r2SCAN gives an O atom (bonded to 1 In and 2 Ga; 2.02 Å from the defect) at an O vacancy (charge +2; the missing O was bonded to 1 In, 2 Ga and 1 Zn; nearest metals Ga at 2.2 Å, Ga at 2.2 Å, In at 2.3 Å, Zn at 2.7 Å and In at 3.3 Å) in amorphous InGaZnO₄ (remark: such values missed their lab check; a learned potential made the glass) a ¹⁷O quadrupole coupling constant (C_Q) of 4.61 MHz and a ηQ of 0.50.